## a-HfO$_{2}$ with OH at 6.7 per nm², then chlorine-substituted (Cl for OH, 6.7 per nm²), recoil ejection of HfCl4 from the surface, 11.8 eV recoil along the outward surface normal applied to HfCl$_{4}$ as a unit, bridging ligands included, 2 Hf-O and 4 Cl-Hf surface bonds, Hf 2.37 Å beneath the topmost atom, 1.19 nm² supercell, T = 0 K, single MD trajectory
r2SCAN molecular dynamics results
remark: a learned potential made the glass
change in HfCl$_{4}$ height from 0 to 305.03 fs: 3.51 Å